First-principles data

Calculations on VCr3Al5 (Imm2) with DFT (PBEsol) (remark: doubtful: the cell and its end members may not have kept one structure) yield an enthalpy of mixing ΔH_mix from the I4/mmm end members V4Al5 and Cr4Al5 of -2.819 meV atom⁻¹.

Calculations on Al5CrV3 (Imm2) with DFT (r2SCAN) (remark: doubtful: the cell and its end members may not have kept one structure) yield an enthalpy of mixing ΔH_mix from the I4/mmm end members V4Al5 and Cr4Al5 of -39.97 meV atom⁻¹.